At the r2SCAN meta-GGA level, orthorhombic As1 Au1 Ca1 O4 (Cmcm) shows a conduction-band effective mass of 0.45 m_0. According to r2SCAN meta-GGA, monoclinic S1 Se2 Sn3 (P21/m) has a conduction-band effective mass of 0.16 m_0. At the r2SCAN meta-GGA level, hexagonal sodium yttrium oxide (P63/mmc) shows a conduction-band effective mass of 0.47 m_0. At the r2SCAN+rVV10 level, SrCd2SbAs (P21/m) shows a conduction-band effective mass of 0.16 m_0. At the r2SCAN+rVV10 level, chalcopyrite silver aluminum telluride shows a conduction-band effective mass of 0.15 m_0. According to DFT (PBE), KYS2 (R-3m) has a conduction-band effective mass of 0.62 m_0. At the r2SCAN+rVV10 level, Zn2GaAsTe2 (Imm2) shows a conduction-band effective mass of 0.11 m_0. At the r2SCAN+rVV10 level, GaGeTe (R-3m) shows a conduction-band effective mass of 0.21 m_0. At the r2SCAN meta-GGA level, rhombohedral Bi1 Cu1 Se2 (R-3m) shows a conduction-band effective mass of 0.23 m_0. At the r2SCAN+rVV10 level, chalcopyrite ZnGeAs2 (I-42d) shows a conduction-band effective mass of 0.05 m_0. According to r2SCAN meta-GGA, Li8ZrO6 (R-3) has a conduction-band effective mass of 2.98 m_0. According to r2SCAN meta-GGA, hexagonal ordered In0.5Ga0.5Te (P63mc) has a conduction-band effective mass of 0.26 m_0. According to r2SCAN meta-GGA, rhombohedral Ba1 Bi2 Mg1 O6 (R3) has a conduction-band effective mass of 1.02 m_0. Measurements on SnS (Pnma) find an electron mass of 0.45 m_e (density-of-states, approximate). According to r2SCAN+rVV10, beta-tin monosulfide has a conduction-band effective mass of 0.22 m_0. According to r2SCAN meta-GGA, tetragonal Mg1 S4 Sn1 Sr1 (I-4) has a conduction-band effective mass of 0.59 m_0. According to r2SCAN+rVV10, 4H-tin disulfide has a conduction-band effective mass of 0.42 m_0. At the r2SCAN meta-GGA level, tetragonal Al1 O2 Tl1 (I-42d) shows a conduction-band effective mass of 0.61 m_0. According to r2SCAN meta-GGA, orthorhombic Ca1 H4 I2 Si2 (Fmm2) has a conduction-band effective mass of 1.08 m_0. According to DFT (PBE), monoclinic Bi1 Na1 O2 (C2/c) has a conduction-band effective mass of 0.46 m_0. At the r2SCAN+U level, trigonal Ag1 I1 Mn1 O6 (P312) shows a conduction-band effective mass of 0.62 m_0. According to PBE+D3, orthorhombic Bi1 Br3 Ca2 O2 (Cmcm) has a conduction-band effective mass of 0.65 m_0. At the r2SCAN meta-GGA level, monoclinic Br1 Cl1 Zr1 (C2/m) shows a conduction-band effective mass of 1.04 m_0. According to r2SCAN meta-GGA, orthorhombic strontium scandate (Pnma) has a conduction-band effective mass of 0.91 m_0. At the r2SCAN meta-GGA level, orthorhombic Bi2 O4 Zn1 (I222) shows a conduction-band effective mass of 0.41 m_0.